Calculated properties

cubic zinc peroxide, In-on-Zn substitution, sublattice concentration 1/16 | DFT-r2SCAN | net μ_spin per cell 1 Bohr magnetons | largest on-site spin moment 0.463 Bohr magnetons
Ca6SiGeO2 (Fm-3m) | BEEF-vdW | Debye temperature from elastic constants 484.6 K
ZrHfSe2Te2 (Pm), isolated sheet, number of layers: 1 | rVV10 | cleaving energy 0.39 J/m2
GaRh4Sc3 (R-3m), Pt-on-Rh substitution (8-fold site), sublattice concentration 1/16 | DFT-r2SCAN | cell parameter a 4.461 Å | unit-cell edge length c 21.91 Å | ⟨d⟩ from the doped site to its 8 NNs 2.738 Å | relative change in mean atomic volume 0.483 %